Simulation summary

With r2SCAN+SOC, we obtain for the neutral Ga vacancy (5-fold site) in Ga₂Pt₂Ba (P4/nmm) (vs. pure elements, 30 atoms/cell) (remark: doubtful: it includes the strain energy of another functional's geometry) an energy of formation of 1.71 eV.